Calculated properties

A palladium interstitial in alpha-Sb2Te3 was studied in DD-RSH-CAM, where its nearest-neighbor Pd-Te distance (charge state 0) equals 2.84 angstrom.